DFT results

We ran RPBE//rev-vdW-DF2 on SiH₂Cl adsorbed on Ni-terminated δ-Ni₂Si(100) (axes b < a < c) (remark: the same calculation in rev-vdW-DF2 missed its lab check) and found that its formation energy (against SiH4(g), HCl(g) and H2(g)) is -1.93 eV.
We ran RPBE//r2SCAN+rVV10 on the reaction Zn(HCOO)2* → Zn vacancy + Zn(HCOO)2(g) at a top Zn atom (originally bonded to 4 F and 1 O) on fluorinated ZnO(101̄0) in the wurtzite structure, 11.9×10¹⁴ F/cm² (in-plane supercell area: 1.34 nm2) (remark: not checked against measurements; the surface is metastable, as it has a lower form) and found that its desorption energy of the etch product is 0.89 eV.
We ran optB88-vdW//r2SCAN+rVV10 on the reaction MoF6 → MoF5* + F* at a full inhibitor layer of 3-hexyne (bound by hexyne → C6H9* + ½ H2; 3.4 per nm²) on W (110), bare (1.48 nm² periodic slab model) (remark: not checked against measurements; from a constrained structure, not a true saddle; its electronic state is in doubt; the adsorbed precursor is ionized, so this holds only at about one per cell) and found that its activation barrier (from the adsorbed state) is 0.63 eV.
We ran HSE06 on r2SCAN geometries on an In atom (neighbours O at 2.09, 2.09, 2.10 and 2.14 Å; nearest metal In at 3.01 Å; 2.12 Å from the defect) at an O vacancy (charge +1; the missing O was bonded to 4 In; nearest metals In at 1.9 Å, In at 2.1 Å, In at 2.1 Å, In at 2.5 Å and Zn at 3.2 Å) in amorphous oxide with a metal composition of In:Ga:Zn = 5:1:3 (remark: not checked against measurements; a learned potential made the glass; the structure isn't a minimum in HSE06; it may ionize in a larger cell; this method's Ga and In couplings were 30 to 70% too small in two measured radicals; the isotropic part lacks core polarization; this form is never the stable one in HSE06) and found that its isotropic ¹¹⁵In hyperfine coupling is 645 MHz, its principal ¹¹⁵In hyperfine value (smallest in size) is 608 MHz, its principal ¹¹⁵In hyperfine value (middle in size) is 609 MHz and its principal ¹¹⁵In hyperfine value (largest in size) is 716 MHz.
When the reaction Hf* + F* + SiH4(g) → HfH* + SiH3F(g) at a top Hf atom (originally bonded to 6 F) on amorphous-state HfF₄ (in-plane supercell area: 1.39 nm2) is calculated with r2SCAN+rVV10 (remark: not checked against measurements; one site of one small amorphous model), the reaction energy of the ligand's uptake is 1.21 eV.
We ran r²SCAN on Na in solid solution in Ti₅Si₃ (pentatitanium trisilicide) in P6₃/mcm, no. 193 (chemical potentials bounded by the elemental phases or spontaneous vacancy formation, competing compounds not considered) (remark: this method missed its lab check) and found that its equilibrium activation energy of diffusion by Ti vacancies, from its most stable site (Ti-rich) is 5.52 eV and its equilibrium activation energy of diffusion by Ti vacancies, from its most stable site (Si-rich) is 4.22 eV.
We ran LDA on tetragonal (P42/nmc) Hf0.5Zr0.5O2 with Mg on 9.38% of the cation sites and compensating vacancies on 4.69% of the O sites (stress-free, one quasi-random Zr15Hf14Mg3O61 cell) (remark: the same calculation in r2SCAN+rVV10 missed its lab check) and found that its mean static permittivity (at fixed strain) is 31.7, its lowest principal static permittivity (at fixed strain) is 21.0, its middle principal static permittivity (at fixed strain) is 35.9 and its highest principal static permittivity (at fixed strain) is 38.3.
We ran RPBE on the Σ59 (7-13)[11-2] symmetric tilt grain boundary in rock-salt TiC (remark: not checked against measurements) and found that its work of separation is 2.34 J/m².
We ran transition-state theory on optB88-vdW//r2SCAN+rVV10 on the reaction HfCl4 → HfCl3* + Cl* at a full inhibitor layer of 3-hexyne (bound by hexyne → C6H9* + ½ H2; 3.3 per nm²), less one molecule per cell, on Mo (110), bare (at a gas pressure of 10 Pa, in a 1.54 nm² simulation cell) (remark: not checked against measurements; from a constrained structure, not a true saddle; the rate leaves out the wait in a deeper state, so may be far too fast; the top may be a constrained point on the way into the layer; with estimated vibrations) and found that its Arrhenius activation energy of the reaction from the adsorbed state (250 °C) is 0.46 eV, its log10 of the rate constant of the reaction from the adsorbed state in s⁻¹ (250 °C) is 8.4, its log10 of the reverse rate constant in s⁻¹ (250 °C) is -1.4 and its log10 of the reaction probability per collision (250 °C) is -2.9.
We ran HSE06 on a single N-for-O substitution in amorphous-phase InGaZnO₄ (former O site (originally Ga/Ga/Zn/In neighbors at 1.88/1.96/2.08/2.28 Å), EF at CB edge, vs. 1/2 N₂ and 1/2 O₂) (remark: a learned potential made the glass; not checked against measurements, and a related check on crystals missed; one site in one model) and found that its formation energy (charge +1) is 5.23 eV and its formation energy (charge -1) is 3.75 eV.
When the reaction PH3(g) → PH2* + H* (dissociative adsorption) at the two atoms of one dimer (bare Ge and bare Ge) on 2×1 reconstruction of the clean Si(001) surface (2.36 nm² simulation cell) is calculated with HSE06-D3(BJ)//r2SCAN+rVV10 (remark: r2SCAN+rVV10 missed its lab check on barriers), the transition-state energy (relative to the separated reactants) is -0.22 eV and the reverse barrier is 1.49 eV.
We ran r2SCAN+rVV10 on a free-standing (-111) film of 5 cation layers cut from monoclinic (P21/c) HfO2 (with 1 × (O replaced by 2 F) on each face per 44 Å² cell) (remark: not checked against measurements) and found that its mean bond length of F bound to 1 cation (at the surface) is 2.04 Å, its mean Bader charge of F bound to 1 cation (at the surface) is -0.77 e, its mean bond length of F bound to 2 cations (at the surface) is 2.13 Å, its mean Bader charge of F bound to 2 cations (at the surface) is -0.76 e, its mean bond length of O bound to 3 cations (at the surface) is 2.12 Å and its mean Bader charge of O bound to 3 cations (at the surface) is -1.30 e.
When the reaction Al(acac)* + F* + Sn(acac)2(g) → Al(acac)2* + SnF(acac)(g) at a top Al atom (originally bonded to 3 O and 3 F) on fluorinated α-Al2O3(0001), with 15.3 F per nm² (1.37 nm² cell) is calculated with rev-vdW-DF2//r2SCAN+rVV10 (remark: not checked against measurements; a state may be metastable), the reaction energy of the ligand's uptake is -0.50 eV.
When R3m-phase InGaZnO₄ doped on the In site at Ti/(Ti + In) = 11.1 at.% (1.4×10²¹ Ti atoms/cm³) (Ga and Zn on separate crystal planes, periodically arranged neutral dopants, cell fixed to the undoped r2SCAN one, spin-orbit interaction omitted) is calculated with r²SCAN (remark: not checked against measurements; its carriers are neither clearly free nor bound), the mean energy of the lowest minority-spin Ti d level in the conduction band (above the valence band edge) is 3.74 eV, the bottom of the lowest minority-spin Ti d level in the conduction band (above the valence band edge) is 3.61 eV, the top of the lowest minority-spin Ti d level in the conduction band (above the valence band edge) is 3.85 eV, the filling of the lowest minority-spin Ti d level in the conduction band is 0.0 % and the share on Ti of the lowest minority-spin Ti d level in the conduction band is 75 %.
We ran ωB97M-V//ωB97X-D3(BJ) on gaseous SiH(vinyl) (name: hydrido(vinyl)silicon) and found that its change in the cation's energy on relaxing from the neutral's geometry is -0.44 eV and its change in the anion's energy on relaxing from the neutral's geometry is -0.06 eV.
We ran r2SCAN+rVV10 on lone indium atom on a free-standing one-layer 1H-MoS₂ membrane with one missing S atom in the top face (at the transition state for crossing the sheet) and found that its height above the sheet's mid-plane is -1.35 Å, its Bader charge of In is 0.72 e, its Hirshfeld moment of In is 0.04 μB, its net spin moment is 1 μB, its shortest In-S distance is 2.26 Å and its shortest In-Mo distance is 2.51 Å.
When a freestanding (100)-oriented film of rocksalt MgO (Fm-3m, 8 cation layers thick) (2×2 cell, with 2 × (O replaced by 2 F) on each face per 35 Å² cell) is calculated with r2SCAN on r2SCAN+rVV10 geometries (remark: not checked against measurements), the surface energy (mean of both faces, relative to the crystal and free HF and H2O at 0 K) is -0.59 J/m², the energy relative to the bulk rock salt (Fm-3m) phase and free HF and H2O at 0 K is -81.2 meV per cation, the energy change from the bare film (per O replaced by 2 F, taking up HF and giving off H2O, negative if favorable) is -1.850 eV and the magnitude of the difference between its faces' vacuum levels is 0.01 eV.
We ran HSE06 on r2SCAN+rVV10 geometries on a Pca2_1 Hf₀.₅Zr₀.₅O₂ (001) slab in vacuum (6 cation layers) (1 × (H⁺ attached to the negative side, Cl⁻ to the positive side) per 26 Å² cell, Hf and Zr occupying alternate planes, polar along c) (remark: not checked against measurements; rough, as the bare film leaves this phase) and found that its energy change from the bare film (per pair of charges put on the faces, taking up HCl, negative if favorable) is -1.045 eV.
When ZnO (P63mc) with In on 2.78% of the Zn sites (1.2×10²¹ cm⁻³) (periodic array of neutral dopants, at the undoped r2SCAN lattice, no spin-orbit coupling) is calculated with LAK on r2SCAN geometries (remark: not checked against measurements), the band velocity relative to the undoped band's (corrected for the array's band folding, at the Fermi surface) is 0.98, the spectral weight kept by the unfolded band (at the Fermi surface) is 92 %, the share of the band on In (at the Fermi surface) is 8.7 % and the share of the band on the replaced atom before doping (at the Fermi surface) is 1.2 %.
When interstitial H in amorphous In-Ga oxide (In:Ga = 1:5) (mean over 9 sites with 1 In + 1 Ga around the hydroxyl's O, Fermi level at the conduction band minimum, against ½H2) is calculated with HSE06 (remark: a learned potential made the glass; not checked against measurements), the formation energy (charge +1) is -0.30 eV.
We ran harmonic transition-state theory on rev-vdW-DF2 on the reaction IrCl(CO)3* + AlH2* → Ir(CO)3* + AlH2Cl* on Al/Ir-terminated IrAl(110) (remark: this method missed its lab check on barriers; a bond is so stretched that an adsorbate may be little more than its pieces; the barrier may be far too high, as the path may not begin at the reactant's lowest pose; only an estimate, as no saddle converged) and found that its log10 of the forward rate constant in s⁻¹ (200 °C, per site at unit coverages) is 3.4, its log10 of the forward rate constant in s⁻¹ (300 °C, per site at unit coverages) is 5.1, its log10 of the forward rate constant in s⁻¹ (400 °C, per site at unit coverages) is 6.2 and its log10 of the backward rate constant in s⁻¹ (300 °C, per site at unit coverages) is -8.1.
When HfCl₃/HfN(100) with mixed Hf/N termination is calculated with detailed balance with unit sticking on rev-vdW-DF2 (remark: this method missed its lab check on binding energies), the log10 of the desorption rate constant in s⁻¹ (200 °C) is -24.0, the log10 of the desorption rate constant in s⁻¹ (300 °C) is -16.6 and the log10 of the desorption rate constant in s⁻¹ (400 °C) is -11.5.
We ran dielectric-dependent range-separated hybrid r2SCAN on vacant Zr site in free-standing monolayer 1T-ZrS₂ (remark: one charge is never the lowest in HSE06 (negative U); such values missed their lab check) and found that its transition level above valence band (0/-1) is 2.28 eV, its transition level below conduction band (0/-1) is 0.58 eV, its transition level relative to the vacuum level (0/-1) is -5.22 eV, its transition level above valence band (-1/-2) is 1.61 eV, its transition level below conduction band (-1/-2) is 1.25 eV and its transition level relative to the vacuum level (-1/-2) is -5.89 eV.
We ran PBE0-D3(BJ)//ωB97X-D3(BJ) on gaseous MoMe5⁻ (triplet, anion of: pentamethylmolybdenum) (remark: the singlet is spin-contaminated, so the true gap is probably about twice this) and found that its electronic energy of the singlet relative to the triplet is 0.43 eV.